Computed values

At the r2SCAN with semicore states level, an O atom (bonded to 1 In and 3 Zn at 1.89 to 2.17 Å) (the higher in coupling of 2 such) in a-InGaZnO4 cooled at a rate of 270 × 10¹² K/s (defect-free, melt-quenched sample 8) (remark: such values missed their lab check; a learned potential made the glass) shows a ¹⁷O C_Q of 3.57 MHz.
At the HSE06-D3(BJ)//r2SCAN+rVV10 level, dicarbonyl(cyclopentadienyl)(ethyl)ruthenium adsorbed on methylated amorphous SiO2 (a model of SiOCH), with 2.8 Si-CH3 and 1.4 OH per nm² (1.45 nm² cell) (remark: not checked against measurements; one patch of a glass that a learned potential made; the slab may have a lower form) shows an E_ads of the molecule (negative = bound) of -0.85 eV.